crystal  case  method  remark  result
the reaction Al(iPr-amd)(CH3)2* → Al(iPr-amd)(CH3)* + CH3* on Al/Cu-terminated θ-CuAl2(101)  iPr-amd: N,N'-diisopropylacetamidinate  harmonic transition-state theory on RPBE//rev-vdW-DF2  an earlier saddle may be higher; no saddle was found on the path  log10 of the backward rate constant in s⁻¹ (300 °C, per site at unit coverages) 4.9; log10 of the reaction probability per collision from the gas (300 °C) -17.6
the reaction Ni(CH2CHCH2)Cp(g) + 88/5 O3(g) → Ni(s) + 8 CO2(g) + 17/5 H2(g) + 88/5 O2(g) + 8/5 H2O(g)  -  CCSD(T) with measured sublimation enthalpies  -  reaction enthalpy at 298 K -65.93 eV